| Crystal | Space group | Theory | Computed band-gap energy [eV] |
|---|---|---|---|
| Ti-Co-Ni-Al compound TiCoNiAl | P4/nmm | PBEsol+SOC | 0.00 |